compound & system & functional & remark & result \\
\hline
a-InGaZnO4 (cooling rate 3 K/ps) & Ga atom (bonded to 5 O; to 4 O without the defect; 3.60 Å from the defect) at an O vacancy (charge 0; the missing O was bonded to 2 Ga and 1 Zn; nearest metals Zn at 1.4 Å, Ga at 1.6 Å, Ga at 2.6 Å, Ga at 3.2 Å and Zn at 3.5 Å) & DFT (r2SCAN) & such values missed their lab check; a learned potential made the glass & quadrupole coupling C_Q of ⁷¹Ga 18.8 MHz; field-gradient asymmetry η 0.73 \\
amorphous InGaZnO_x (In/Ga/Zn molar ratio 1/3/2) & Ga atom (bonded to 4 O; 3.06 Å from the defect) at an O vacancy holding two H (charge 0; as two H on metals; the missing O was bonded to 2 In and 1 Ga; nearest metals In at 1.8 Å, Ga at 1.8 Å, In at 2.3 Å, Ga at 3.1 Å and Ga at 3.2 Å) & DFT (r2SCAN) & such values missed their lab check; a learned potential made the glass & quadrupole coupling C_Q of ⁷¹Ga 12.7 MHz; field-gradient asymmetry η 0.71 \\
am-Ga2O3 & Ga atom (bonded to 5 O; 2.18 Å from the defect) at an O vacancy holding two H (charge +2; as one H on metal and a hydroxyl; the missing O was bonded to 3 Ga; nearest metals Ga at 1.8 Å, Ga at 1.9 Å, Ga at 2.2 Å, Ga at 2.8 Å and Ga at 2.9 Å) & HSE06 on r²SCAN geometries & such values missed their lab check; a learned potential made the glass; the sign means little, as η is near 1 & quadrupole coupling C_Q of ⁷¹Ga -10.4 MHz \\
amorphous gallium zinc oxide with an atomic Ga:Zn ratio of 1:1 & Ga atom (bonded to 4 O; 3.66 Å from the defect) at an O vacancy holding one H (charge +1; as H on metal; the missing O was bonded to 1 Ga and 3 Zn; nearest metals Zn at 1.7 Å, Zn at 1.8 Å, Zn at 2.6 Å, Ga at 3.2 Å and Ga at 3.2 Å) & LAK on r²SCAN geometries & such values missed their lab check; a learned potential made the glass; includes a lasting rearrangement of the glass & quadrupole coupling C_Q of ⁷¹Ga 15.2 MHz \\
amorphous InGaZnO_x (In/Ga/Zn molar ratio 2/1/1) & Ga atom (bonded to 4 O; 3.61 Å from the defect) at interstitial H (charge -1; as H on metal; nearest metals In at 1.8 Å, In at 1.9 Å, Ga at 2.8 Å, In at 3.4 Å and Ga at 3.5 Å) & DFT (r2SCAN) & such values missed their lab check; a learned potential made the glass; usually not the lowest form at this charge & quadrupole coupling C_Q of ⁷¹Ga 21.2 MHz; field-gradient asymmetry η 0.61 \\